First-principles data

Calculations on a sheet of SiGe3H with vdW-DF yield an electron affinity (EA) of 3.97 eV.